Calculated properties

compound; system; method; remark; reduction of the lattice thermal conductivity at 300 K [%]; added thermal resistivity at 300 K [m K/kW]
4H-SiC; Ir substitutional on C (IrC), 4H polytype, quasicubic carbon site, +1 charge state, defect density 1 × 10²⁰ cm⁻³, without phonon-electron scattering, orientational average; PBEsol (partly with r2SCAN force constants) + T-matrix and Boltzmann transport; "the same calculation in r2SCAN missed its lab check on dopants that give free carriers; the defect's scattering is probably a little low; from a small supercell, whose images affect the defect strongly"; 70; 5.5